MgHgBeS3 (Imm2), -3% biaxial strain in the (001) plane by r2SCAN -> energy relative to the unstrained cell 9.501 meV/atom, mean in-plane stress, positive in tension -2.558 GPa
Mo4S3SeTe4 (P3m1), -0.8% biaxial strain in the (0001) plane by r2SCAN+rVV10 -> energy relative to the unstrained cell 1.861 meV/atom, mean in-plane stress, positive in tension -1.724 GPa